First-principles data

DFT-r2SCAN run on Y3PtAl3 (space group C2/m, monoclinic) finished: resistivity times mean free path along worst axis = 56.2 ×10⁻¹⁶ Ω m²